| Formula | Symmetry | System | Method | Remark | Result |
|---|---|---|---|---|---|
| tetragonal antiperovskite Li2HOCl | - | - | PBE0 | - | calculated min. direct gap 7.886 eV |
| triclinic MgGa2Se3Te | P1, #1 | - | vdW-DF2 | - | m_e* 0.15 m₀ |
| monoclinic Sc3In2GaN6 | P2/m, #10 | - | GGA-PBEsol | doubtful: two programs disagree under PBEsol | average ε_∞ 11.86; zero-frequency electronic refractive index (directional average) 3.444 |
| tetragonal Sc3InN4 | I4/mmm, #139 | under uniaxial strain of -2% in the [001] direction | r²SCAN | - | mean transverse strain ε_trans 0.542 % |